Computed values

Crystal & Symmetry & Method & Remark & Mixing enthalpy with respect to P4/ncc WS$_{3}$ and P4/ncc MoS$_{3}$ [meV/atom] \\
\hline
tetragonal MoWS$_{6}$ & #103 & DFT (LDA) & doubtful: it includes the strain energy of another functional's geometry & -0.422 \\